Formula	Symmetry	Case	Functional	Scalar surface stress ½ Tr f (positive if tensile) [N/m]
(1 1 2) Pd5SbAs surface	P4/mmm	terminated by 2 Pd, with PdSbAs beneath	r²SCAN	2.2